First-principles data

r²SCAN predicts that FeMoPPb in Pm has a mean density of states in a window of roughly ±0.2 eV centred on E$_F$ of 0.669 states/eV per atom, a near-E$_F$ spin polarization of -18.29 % and a maximum local spin moment of 1.871 Bohr magnetons.
GGA-PBE gives HfSiCSn in R3m (under 3 GPa) a mean density of states in a window of roughly ±0.2 eV centred on E$_F$ of 0.400 states/eV per atom.
GGA-PBEsol predicts that Hf$_3$NbN$_4$ in P4/mmm has a mean density of states in a window of roughly ±0.2 eV centred on E$_F$ of 0.341 states/eV per atom.
LAK predicts that Ga$_3$AlN$_2$Sb$_2$ in Cmm2 has a mean density of states in a window of roughly ±0.2 eV centred on E$_F$ of 0.250 states/eV per atom.
GGA-PBEsol gives Cr$_2$Tl in I4/mmm (-3% (001) biaxial strain) a mean density of states in a window of roughly ±0.2 eV centred on E$_F$ of 0.947 states/eV per atom, a mean Fermi speed of 2.898 10⁵ m/s, an energy relative to the unstrained structure of 12.76 meV atom⁻¹ and a direction-averaged in-plane stress σ$_{ip}$ (positive for tension) of -4.941 GPa.
GGA-PBEsol predicts that NbNiAl$_2$ in I$\bar{4}$m2 has a mean density of states in a window of roughly ±0.2 eV centred on E$_F$ of 0.857 states/eV per atom and a mean Fermi speed of 2.981 10⁵ m/s.
r²SCAN gives TaMoN2 in Imm2 a mean density of states in a window of roughly ±0.2 eV centred on E$_F$ of 0.341 states/eV per atom and a mean Fermi speed of 5.028 10⁵ m/s.
r²SCAN gives TeMoO$_6$ in P4/mmm (remark: doubtful) a mean density of states in a window of roughly ±0.2 eV centred on E$_F$ of 0.063 states/eV per atom.